Calculated properties

a-InGaZnO4 obtained at a quenching rate of 270 K ps⁻¹, H atom (of a hydroxyl; nearest O at 1.002 and 1.67 Å; its O has Ga at 1.89 Å (which has 5 O), In at 2.27 Å (6 O), Ga at 2.31 Å (5 O)) at interstitial H (charge +1; as a hydroxyl; nearest metals Ga at 2.5 Å, Ga at 2.6 Å, Ga at 2.7 Å, In at 2.8 Å and Zn at 2.8 Å) by HSE06 on r2SCAN geometries (remark: such values missed their lab check, which had only other elements; a learned potential made the glass) -> quadrupole coupling C_Q of ²H 0.188 MHz, field-gradient asymmetry η 0.08